## OH-terminated α-Al2O3(0001) with a bridging OH density of 15.3 nm⁻², ordered monolayer of the aminosilane C8H21NSi (O-H* + R-SiMe2(NMe2) → O-SiMe2R* + HNMe2, R = butyl), coverage 2.04 molecules nm⁻², 2 per surface cell
BEEF-vdW on rev-vdW-DF2 geometries results
remark: not checked against measurements
energy change per molecule on reaction of the gas with the uncoated surface (negative if energy is released): -0.34 eV

## bare Cu(111), ordered monolayer of the sulfonic acid C6H6O3S (R-SO3H → RSO3* + ½ H2, R = phenyl), 4.55 molecules per nm², 2 per cell
rev-vdW-DF2 results
remark: not checked against measurements
energy change per molecule on reaction of the gas with the uncoated surface (negative if energy is released): -1.25 eV
area-normalized reaction energy with respect to the uncoated substrate and the vapor (negative values favorable): -5.7 eV/nm²
substrate workfunction (WF) before SAM deposition: 5.07 eV

## adsorbate-free W(110) surface, ordered monolayer of the thiol C12H23F3S (R-SH → RS* + ½ H2, R = 12,12,12-trifluorododecyl), coverage 4.72 molecules nm⁻², 1 per surface cell
r2SCAN+rVV10 on rev-vdW-DF2 geometries results
remark: not checked against measurements
energy change per molecule on reaction of the gas with the uncoated surface (negative if energy is released): -3.61 eV
substrate workfunction (WF) before SAM deposition: 5.02 eV

## bare monoclinic HfO2(001), ordered monolayer of the carboxylic acid C9H18O2 (R-COOH → RCOO* + H*, R = octyl, H* on a surface anion), 2.53 molecules per nm², 2 per cell
BEEF-vdW on rev-vdW-DF2 geometries results
remark: not checked against measurements; includes a rearrangement of the surface
energy change per molecule on reaction of the gas with the uncoated surface (negative if energy is released): -2.54 eV

## adsorbate-free Mo(110) surface, ordered monolayer of the amine C10H6F17N (R-NH2 → RNH2*, R = 1H,1H,2H,2H-perfluorodecyl), coverage 2.86 molecules nm⁻², 1 per surface cell
r2SCAN+rVV10 on rev-vdW-DF2 geometries results
remark: not checked against measurements
energy change per molecule on reaction of the gas with the uncoated surface (negative if energy is released): -2.14 eV
substrate workfunction (WF) before SAM deposition: 4.76 eV

## bare rutile TiO2(110), ordered monolayer of the thiol C8H18S (R-SH → RS* + H*, R = octyl, H* on a surface anion), 2.61 molecules per nm², 1 per cell
optB88-vdW on rev-vdW-DF2 geometries results
remark: not checked against measurements; sensitive to the slab's thickness
energy change per molecule on reaction of the gas with the uncoated surface (negative if energy is released): -1.76 eV

## adsorbate-free Ru(0001) surface, ordered monolayer of the carboxylic acid C13H10O2 (R-COOH → RCOO* + ½ H2, R = biphenyl-4-yl), coverage 3.97 molecules nm⁻², 2 per surface cell
r2SCAN+rVV10 on rev-vdW-DF2 geometries results
remark: not checked against measurements
energy change per molecule on reaction of the gas with the uncoated surface (negative if energy is released): -2.19 eV
substrate workfunction (WF) before SAM deposition: 5.17 eV

## bare TiN(100), ordered monolayer of the carboxylic acid C13H10O2 (R-COOH → RCOO* + ½ H2, R = biphenyl-4-yl), 4.48 molecules per nm², 2 per cell
optB88-vdW on rev-vdW-DF2 geometries results
remark: not checked against measurements
energy change per molecule on reaction of the gas with the uncoated surface (negative if energy is released): -3.39 eV